an O vacancy with added 2 H near the interface of SiO2 on the polar faces of 4H-SiC, 5.0 Å into the amorphous SiO2 from interface 1, the Si face, (0001), of 4H-SiC against SiO2; DFT (r2SCAN) (remark: one site in one model; shallow levels aren't counted); charge state stable throughout the bandgap of 4H-SiC 0.00 e